Computed values

formula	space group	theory	calculated band gap [eV]
Lu₂Se₂S	Fddd	G0W0 with spin-orbit coupling	2.52